DFT results

LaNbO4 [Cmc21] by r²SCAN => formation energy -3.4 eV per atom
COZr2 [No. 51] by r²SCAN => formation energy -1.9 eV per atom
GaNiZn [No. 47] by r²SCAN => formation energy -0.3 eV per atom
CaNiSi2 [No. 194] by r²SCAN => formation energy -0.6 eV per atom
HfAu4Zn3 [P4/mmm] by HSE06 (remark: doubtful: it includes the strain energy of another functional's geometry) => formation energy -0.3 eV per atom
O11Sc2Ti4 [No. 12] by optPBE-vdW => formation energy -3.4 eV per atom
TiSiO4 [Pnc2] by PBEsol => formation energy -2.9 eV per atom
InO2Sb [No. 166] by LDA => formation energy -1.4 eV per atom